Simulation summary

LuScNb$_2$O$_8$ (I-4m2) | PBEsol | hole effective mass (harmonic mean over directions) 1.388 mₑ
ScPtP (F-43m) | PBEsol (remark: doubtful: the gap is so narrow that the bands may be inverted) | hole effective mass (harmonic mean over directions) 0.117 mₑ
Rb2Zn2OSeS (Cm, #8) | GAM | hole effective mass (harmonic mean over directions) 0.775 mₑ | highest Γ-point phonon frequency of the simulation cell 594.6 1/cm
Cd$_4$MgBeS$_2$Se$_4$ (Cm) | SCAN+rVV10 | hole effective mass (harmonic mean over directions) 0.373 mₑ
HfZrN$_2$Se (C2/m) | r²SCAN+D3(BJ)+SOC (remark: doubtful) | hole effective mass (harmonic mean over directions) 0.425 mₑ
Sr$_2$CdPbS$_4$ (P2/m) | r²SCAN | hole effective mass (harmonic mean over directions) 0.584 mₑ
BeZnTe$_2$ (Pmc2$_1$) | optB88-vdW | hole effective mass (harmonic mean over directions) 0.323 mₑ
CsLiSnBr$_4$Cl$_2$ (C2) | r²SCAN (remark: doubtful) | hole effective mass (harmonic mean over directions) 3.768 mₑ
YScAlN3 (P3m1) | PBEsol (remark: doubtful: the gap is so narrow that the bands may be inverted) | hole effective mass (harmonic mean over directions) 0.423 mₑ
KCa$_2$TaO$_5$ (Immm) | LDA (remark: doubtful) | hole effective mass (harmonic mean over directions) 1.808 mₑ
YAl$_2$InO$_6$ (R-3) | PBEsol (remark: doubtful) | hole effective mass (harmonic mean over directions) 1.898 mₑ
HfTi$_2$Os$_3$Al$_6$ (Imm2) | r²SCAN (remark: doubtful) | hole effective mass (harmonic mean over directions) 0.513 mₑ
ordered PbS$_{0.75}$Se$_{0.25}$ (R3m) | PBEsol | hole effective mass (harmonic mean over directions) 0.581 mₑ | single-crystal elastic constant C11 62.09 GPa | single-crystal elastic constant C12 55.77 GPa | single-crystal elastic constant C13 6.79 GPa | single-crystal elastic constant C33 22.03 GPa | single-crystal elastic constant C44 13.89 GPa
CaMgAsBr (P4/nmm) | r²SCAN | hole effective mass (harmonic mean over directions) 0.943 mₑ
ordered Sn$_{0.5}$Si$_{0.5}$S$_2$ (I-4) | LDA | hole effective mass (harmonic mean over directions) 0.662 mₑ | shear modulus (VRH average) 13.89 GPa | E$_{Hill}$ 34.94 GPa | single-crystal elastic constant C11 42.14 GPa | single-crystal elastic constant C12 2.97 GPa
BeZnSi2As4 (I-4) | N12 | hole effective mass (harmonic mean over directions) 0.221 mₑ | shear modulus (VRH average) 54.98 GPa | E$_{Hill}$ 134.9 GPa | single-crystal elastic constant C11 134.2 GPa | single-crystal elastic constant C12 55.21 GPa